Simulation summary

r²SCAN predicts that TmBi2O4Br (P4/mmm) has a density of states within about 0.2 eV of the Fermi level of 0.650 states/eV per atom, a spin polarisation near the Fermi level of -100 % and a largest spin moment on one atom of 1.919 μB.
HSE12s gives TiTa2Ru (Immm) a volume of 16.2 Å³ per atom.
Experimentally, FePt3 (disordered fcc, Fm-3m) has a saturation moment per atom of 1 μB (disordered by cold working, low temperature). HSE predicts that tetragonal FePt₃ (P4/mmm, no. 123) has a magnetic moment of 0.07 μB per atom.
DFT-LDA predicts that W2Nb (Cmcm) (+2.4% biaxial strain in the (100) plane) has a density of states within about 0.2 eV of the Fermi level of 0.442 states/eV per atom, an energy relative to the unstrained cell of 29.37 meV/atom and a mean in-plane stress, positive in tension of 11.99 GPa.